DFT results

At the r²SCAN level, InGaZnO4 (R3m) with Mn on 11.1% of the Zn sites (1.4×10²¹ cm⁻³) (crystal with Ga and Zn in separate layers, periodic array of neutral dopants, at the undoped r2SCAN lattice, no spin-orbit coupling) (remark: not checked against measurements; the valence band edge is ill-defined) shows a theoretical mean energy of the third-lowest majority-spin impurity band in the gap (above the valence band edge) of 1.65 eV, a theoretical bottom of the third-lowest majority-spin impurity band in the gap (above the valence band edge) of 1.60 eV, a theoretical top of the third-lowest majority-spin impurity band in the gap (above the valence band edge) of 1.67 eV, a filling of the third-lowest majority-spin impurity band in the gap of 98 %, a share on Mn of the third-lowest majority-spin impurity band in the gap of 70 % and a share on Mn's neighbors of the third-lowest majority-spin impurity band in the gap of 17 %.